{"formula": "Ba2CaIn2Sb4", "sg": "C2/m", "case": "(010) surface, 10.2 Å film", "xc": "hybrid DFT (HSE06)", "remark": "doubtful", "density of states within about 0.2 eV of the Fermi level [states/eV per atom]": 0.329}